First-principles data

Q: What does HSE06 ΔSCF on r2SCAN+rVV10 geometries give for a surface Hf atom (bonded to 3 O and 3 F, and to O of the adsorbate; 2.7 Å below the adsorbate-free surface's top heavy atom) beside intact adsorbed iPrOH on amorphous HfO2 bearing 6.7 fluorine atoms per square nanometer (coverage 0.84 per nm²) (remark: its lab check passed, but had no case like this; one small patch, and a learned potential made the glass; the surface is metastable, as it has a lower form; a bond of the surface opens; less sure for a transition metal in a compound)?
A: The XPS chemical shift of Hf 4f7/2 from the substrate component is 0.68 eV.